Computed values

TM run on monoclinic MgHg₂Te₃ (No. 9), antimony dopant on a tellurium site (Sb_Te) (site 1 of 3), 1 out of 18 (remark: doubtful: it includes the strain energy of another functional's geometry) finished: ΔE_sub = 1.36 eV
DFT (PBEsol) run on rhombohedral Cd₃HgZn₄Te₈ (No. 160), vanadium dopant on a zinc site (site 2 of 4), 1 out of 12 (remark: doubtful: it relaxed to a cell whose proportions differ from the given one's by over 8%) finished: ΔE_sub = 1.61 eV
DFT (PBEsol) run on L10 NiPt, zinc dopant on a nickel site (Zn_Ni), 1 out of 16 finished: ΔE_sub = -0.83 eV
HSE06 hybrid DFT run on hexagonal Hf₅Si₃ (No. 193), antimony dopant on a hafnium site (Sb_Hf) (15-fold site), 1 out of 20 finished: ΔE_sub = 3.18 eV
DFT (PBEsol) run on cubic AuCu₄In (No. 216), cadmium dopant on an indium site (Cd_In), 1 out of 4 finished: ΔE_sub = 0.14 eV
DFT (PBEsol) run on orthorhombic MgVO₃ (No. 63), gallium dopant on a magnesium site (Ga_Mg), 1 out of 6 finished: ΔE_sub = 3.59 eV
HSE06 hybrid DFT run on trigonal Ti₃CAsN (No. 164), oxygen dopant on a nitrogen site (O_N), 1 out of 8 (remark: doubtful: it includes the strain energy of another functional's geometry) finished: ΔE_sub = -0.93 eV
DFT (PBEsol) run on cubic Ta₃Sn (No. 223), molybdenum dopant on a tin site (Mo_Sn), 1 out of 8 finished: ΔE_sub = -0.11 eV
MACE-MPA-0 (machine-learned potential) run on L12 Pt3Sn (Pm-3m), Ga substituting for Sn, 1 in 8 finished: ΔE_sub = -0.23 eV
r2SCAN meta-GGA run on tetragonal Ti₅In₁₁ (No. 99), germanium dopant on an indium site (Ge_In) (site 6 of 7), 1 out of 22 finished: ΔE_sub = 0.09 eV
r2SCAN meta-GGA run on SnS2 (I41/amd), Re substituting for Sn, 1 in 8 finished: ΔE_sub = 0.53 eV
optB88-vdW run on Ruddlesden-Popper Ba₂ZrO₄, hafnium dopant on a barium site (Hf_Ba), 1 out of 10 (remark: doubtful: it includes the strain energy of another functional's geometry) finished: ΔE_sub = 3.10 eV
vdW-DF-cx run on A15 Cr₃Si, yttrium dopant on a chromium site (Y_Cr), 1 out of 24 (remark: doubtful: it includes the strain energy of another functional's geometry) finished: ΔE_sub = 3.57 eV
HSE06 hybrid DFT run on orthorhombic MgZn₂O₃ (No. 38), copper dopant on a zinc site (Cu_Zn) (site 3 of 4), 1 out of 8 (remark: doubtful: it includes the strain energy of another functional's geometry) finished: ΔE_sub = 1.81 eV
r2SCAN+SOC run on monoclinic Sc₃AsS₂ (No. 12), germanium dopant on an arsenic site (Ge_As), 1 out of 5 (remark: doubtful: it includes the strain energy of another functional's geometry) finished: ΔE_sub = 1.11 eV
HSE06 hybrid DFT run on monoclinic NbW₄Mo (No. 12), tantalum dopant on a tungsten site (Ta_W) (next to 2 Mo, 1 Nb and 5 W), 1 out of 24 finished: ΔE_sub = -0.29 eV
r2SCAN+D3(BJ)-ATM run on δ′-Ti2N (I41/amd), As substituting for Ti, 1 in 20 finished: ΔE_sub = 3.35 eV
r2SCAN meta-GGA run on Cu3In (I4/mmm), Au substituting for Cu (site 2 of 2), 1 in 24 finished: ΔE_sub = -0.18 eV
r2SCAN meta-GGA run on ZrNi2Si2 (I4/mmm), Cu substituting for Ni, 1 in 10 finished: ΔE_sub = 0.72 eV
DFT-LDA run on orthorhombic InS (No. 58), zinc dopant on a sulfur site (Zn_S), 1 out of 16 (remark: doubtful: it includes the strain energy of another functional's geometry) finished: ΔE_sub = 2.13 eV
DFT (PBEsol) run on tetragonal Ga₄N₂AsSb (No. 115), phosphorus dopant on an antimony site (P_Sb), 1 out of 4 (remark: doubtful) finished: ΔE_sub = -0.96 eV
DFT (PBEsol) run on chalcopyrite MgSiAs2 (I-42d), Co substituting for Si, 1 in 10 (remark: doubtful) finished: ΔE_sub = 1.81 eV
r2SCAN+SOC run on trigonal Sc₃ZrGe₂C₂ (No. 156), hafnium dopant on a scandium site (Hf_Sc) (site 1 of 3), 1 out of 12 (remark: doubtful: it includes the strain energy of another functional's geometry) finished: ΔE_sub = -0.42 eV
SCAN+rVV10 run on V2Rh9Al (P4/mmm), In substituting for Al, 1 in 4 (remark: doubtful: it includes the strain energy of another functional's geometry) finished: ΔE_sub = 1.56 eV
HSE06 hybrid DFT run on AgZn2AlO4 (I-42m), Cl substituting for O, 1 in 20 (remark: doubtful: it includes the strain energy of another functional's geometry) finished: ΔE_sub = 2.60 eV
DFT (PBEsol) run on cubic PbZn₃S₄ (No. 215), aluminum dopant on a zinc site (Al_Zn), 1 out of 12 finished: ΔE_sub = 0.41 eV
r2SCAN meta-GGA run on tetragonal AgAlTe₂ (No. 122), zinc dopant on a silver site (Zn_Ag), 1 out of 8 finished: ΔE_sub = 0.94 eV
DFT (PBEsol) run on monoclinic YSc₄In₃N₈ (No. 10), calcium dopant on a scandium site (Ca_Sc) (site 2 of 2), 1 out of 12 finished: ΔE_sub = 2.87 eV
PET-MAD-S 1.6 (machine-learned potential) run on tetragonal CuSn₂S₄ (No. 141), cadmium dopant on a copper site (Cd_Cu), 1 out of 4 finished: ΔE_sub = 0.16 eV
DFT (PBEsol) run on monoclinic Sr₂ZnIn₂ (No. 12), gallium dopant on a zinc site (Ga_Zn), 1 out of 6 finished: ΔE_sub = -0.45 eV
HSE06 hybrid DFT run on monoclinic ZrTaIr₂Si₂ (No. 11), scandium dopant on a tantalum site (Sc_Ta), 1 out of 4 (remark: doubtful: it includes the strain energy of another functional's geometry) finished: ΔE_sub = -0.88 eV
PET-OMat-S (machine-learned potential) run on tetragonal ordered TiIn₀.₅Ga₀.₅ (No. 123), hafnium dopant on a titanium site (Hf_Ti), 1 out of 16 finished: ΔE_sub = 0.15 eV